Calculated properties

| crystal | space group | system | theory | remark | surface energy γ [J m⁻²] |
|---|---|---|---|---|---|
| (010) BaTe2O6 surface | Cmcm | - | r²SCAN | - | 0.70 |
| Mg3Ga3Al | Imm2 | (110) surface | r²SCAN | perhaps lowered by a distortion | 0.65 |
| LaBi3Ni4O12 | P1 | (11-2) surface | r2SCAN+U | may be polar | 1.11 |
| (203) Fe5Co surface | P4/mmm | - | r²SCAN | - | 2.70 |
| (013) GaSi3C3N surface | Pm | - | r²SCAN | - | 2.63 |
| (111) CuMn2S4 surface | Fd-3m | - | r²SCAN | - | 0.63 |
| (010) MgGa2SiN4 surface | Pmn21 | - | r2SCAN+rVV10 | - | 2.09 |
| (010) KLaTa2O7 surface | Amm2 | - | r²SCAN | - | 0.95 |
| (131) Na3BiMg2O6 surface | C2/m | - | r2SCAN+rVV10 | - | 1.02 |
| (021) Pd3B surface | Pnma | - | r²SCAN | - | 1.60 |
| (100) Ho2Rh3Sn5 surface | Cmc21 | - | r²SCAN | - | 1.21 |
| In2Si2O7 | C2/m | (110) surface | r2SCAN+rVV10 | - | 1.18 |
| (111) Ca2PbO4 surface | Pbam | - | r²SCAN | - | 1.00 |
| (30-2) Y2Mo3Si4 surface | P21/c | - | r²SCAN | - | 1.96 |
| CdGeN2 | Pna21 | (110) surface | r2SCAN+rVV10 | - | 1.76 |
| In7Te | Fm-3m | (311) surface | r2SCAN+rVV10 | - | 0.47 |